DFT results

CoAl₂Se₄ (space group R3̄m) by r2SCAN+rVV10 → volume 22.8 Å³ per atom
MgAg6Zn (space group P4/mmm) by r²SCAN → Ag-4d N(E_F) per eV per Ag atom 0.040, Zn-3d N(E_F) per eV per Zn atom 0.004
Pd₅In (space group C2/m) by r²SCAN → average interband ε₂ between 800 and 2500 nm 43
Ca₄Al (space group Ibam) by r²SCAN → crystal density 1.66 g/cm³
Rb₇NaZn₂O₆ (space group P1̄) by r²SCAN → Pugh ratio (K/G) 2.64, v_l 3.33 km s⁻¹, sound velocity v_T (shear mode) 1.67 km s⁻¹, v_m 1.87 km s⁻¹, θ_D 202 K, theoretical minimum κ_L 0.49 W/m-K
Ti₂Pt₉Cu (space group P4/mmm) by r²SCAN → bulk modulus K 251 GPa
Y₄PdAg (space group F4̄3m) by r²SCAN → Y-4d N(E_F) per eV per Y atom 0.99, Pd-4d N(E_F) per eV per Pd atom 0.069, Ag-4d N(E_F) per eV per Ag atom 0.064
Ba₂PtO₄ (space group I4₁/acd) by r²SCAN → bulk modulus K 116 GPa
K3NaMg2Sn2 (space group Pm) by HSE06 → calculated smallest direct gap 0.60 eV, calculated band-gap energy (incl. SOC) 0.32 eV, calculated lowest direct energy gap with spin–orbit effects 0.57 eV
Y4Mg3Cu2 (space group C2/m) by r²SCAN → ρλ product along the least favorable axis 33.4 ×10⁻¹⁶ Ω m²
Rb2RhSe2 (space group Immm) by HSE06 → calculated band gap E_g 1.36 eV
La₄B₂CI₅ (space group C2/m) by r2SCAN+rVV10 → shear modulus μ 14.6 GPa, E-modulus 37.4 GPa, Poisson's ratio 0.28, crystal density 5.27 g/cm³, bulk modulus B 26.2 GPa, universal anisotropy index A^U 3.1
CaZnGaAl2 (space group I4mm) by r²SCAN → zz component of the Ca electric-field-gradient tensor in its principal axis system 1.01 ×10²¹ V/m², calcium electric field gradient (EFG) asymmetry parameter 0.00, size of the Ca NMR quadrupolar coupling C_Q 0.995 MHz, highest NQR transition frequency for Ca 0.213 MHz, zz component of the Zn electric-field-gradient tensor in its principal axis system -2.52 ×10²¹ V/m², zinc electric field gradient (EFG) asymmetry parameter 0.00
Cs₃KAu₂Bi₂ (space group Pm) by r2SCAN+rVV10 shifted to the HSE06 gap → n (λ = 589 nm, E at 24° to a) 2.83, refractive index along the b axis at 589 nm 4.15, n(589 nm) at 45° from c 4.43
LaMg₂AuSn (space group I4mm) by r²SCAN → Re ε_r at 633 nm wavelength -7.4, imaginary dielectric function ε_2(633 nm) 19
IrZn₂Si (space group P6₃/mmc) by r²SCAN → shear modulus μ 70.6 GPa, E-modulus 185 GPa, Poisson's ratio 0.31, crystal density 9.93 g/cm³, bulk modulus B 163 GPa, universal anisotropy index A^U 0.62
C₁₃H₂₀O₆S (space group P1̄) by r2SCAN+rVV10 → calculated band gap E_g 5.22 eV
Y₃Mg₄Rh₄ (space group Immm) by r²SCAN → ω_p 3.45 eV, root-mean-square Fermi velocity 4.95 ×10⁵ m/s, ρ·λ 22.0 ×10⁻¹⁶ Ω m², minimum plasma frequency 3.13 eV, Drude plasma energy (maximum over directions) 3.85 eV, ρ_0λ along the best axis 18.0 ×10⁻¹⁶ Ω m²
SrCuRuO₅ (space group C2/c) by r²SCAN → E_form -1.48 eV per atom
CsCl-type MgTl by r²SCAN (remark: metallic, and in good metals electrons carry most of the heat) → Pugh ratio (K/G) 8.08, v_l 2.44 km s⁻¹, sound velocity v_T (shear mode) 0.80 km s⁻¹, v_m 0.91 km s⁻¹, θ_D 94 K, theoretical minimum κ_L 0.27 W/m-K
KAcS2 (space group R-3m) by r2SCAN+rVV10 shifted to the HSE06 gap → RI (long-wavelength limit) 2.07, electronic dielectric constant 4.28, refractive index at 589 nm 2.15, optical birefringence (λ → ∞) 0.094, birefringence Δn at 589 nm 0.112, Abbe value 18
Rb₂PbPuSe₄ (space group P2/m) by r2SCAN+rVV10 shifted to the HSE06 gap → RI (589 nm, ⊥ bc plane) 2.45, refractive index along the c axis at 589 nm 2.49, refractive index along the b axis at 589 nm 2.61
cubic rubidium hexafluorogermanate by r²SCAN → bulk modulus K 21 GPa
Sc₂FeRhGa₄ (space group Amm2) by r²SCAN → 3d-projected electron count per Sc site in the occupied bands 1.8, occupied Sc 3d band center relative to the Fermi level -1.93 eV, 3d-projected electron count per Fe site in the occupied bands 6.7, occupied Fe 3d band center relative to the Fermi level -2.56 eV, 4d-projected electron count per Rh site in the occupied bands 8.4, occupied Rh 4d band center relative to the Fermi level -2.70 eV